| crystal | case | theory | remark | result |
|---|---|---|---|---|
| yttrium solute at the Σ9 (221)[11̄0] coincidence-site-lattice symmetric tilt boundary in bcc molybdenum | substituted for Mo where the boundary is most open, one solute atom per 0.89 nm² of grain boundary | DFT-r2SCAN | this method missed its lab check | segregation energy relative to a substitutional site in bulk Mo (negative = favorable segregation) -2.62 eV |
| Mn segregant at the N-terminated Mo(110)/WC-type TaN(0001) coincidence interface | substituting on the most compressed Mo site, one solute atom per 1.05 nm², matched at 15:14 surface cells, rotated by 0.4°, TaN strained by 1.4% and -0.7% | DFT-r2SCAN | not checked against measurements; an idealized interface, with no sites tried inside the TaN | segregation energy relative to a substitutional site in bulk Mo (negative = favorable segregation) 0.02 eV |
| V at the coincidence interface of Mo(110) with bcc Ta(110) | one solute atom per 0.63 nm², matched at 9:8 surface cells, rotated by 19.5°, Ta strained by 1.1% and 1.1% | RPBE | not checked against measurements; an idealized interface, with no sites tried inside the Ta; an atom of the conductor has entered the other material | solute binding energy at the most stable site relative to a substitutional site in bulk Mo, negative if bound 0.05 eV |
| Co at the Mo(110)/TiN(111) coincidence interface with N-terminated TiN | substituting on the most compressed Mo site, one solute atom per 0.98 nm², matched at 14:13 surface cells, rotated by 0.8°, TiN strained by 0.2% and -2.7% | DFT-r2SCAN | not checked against measurements; an idealized interface, with no sites tried inside the TiN | segregation energy relative to a substitutional site in bulk Mo (negative = favorable segregation) 0.40 eV |